{"compound": "TaRuRhGa", "space_group": "I-4m2", "system": "Ge substituting for Ga, 1 in 8", "method": "HSE06", "density of states within about 0.4 eV of the Fermi level [states/eV per atom]": 0.229}
{"compound": "SnP2", "space_group": "Pa-3", "method": "PBEsol", "formation energy [eV per atom]": -0.03}
{"compound": "Pt2Cu", "space_group": "C2/m", "system": "Zn(Cu) (next to 2 Cu and 10 Pt), 8.33% Zn-doped", "method": "HSE06", "density of states within about 0.4 eV of the Fermi level [states/eV per atom]": 0.538}
{"compound": "(110)-oriented TiRh4Al5 surface", "space_group": "P4/mmm", "system": "6.3 Å thick film", "method": "PBEsol", "density of states within about 0.2 eV of the Fermi level [states/eV per atom]": 0.612}